Calculated properties

Q: What does PBE+D3(BJ) give for β-trisilicon tetranitride (relaxed from P63)?
A: The ΔE relative to P63/m is 0.00 meV/atom.

Q: What does PET-OMAD-S (machine-learned potential) give for cubic Ge3N4 (trigermanium tetranitride) (#220)?
A: The ΔE relative to P63/m is 46.83 meV/atom.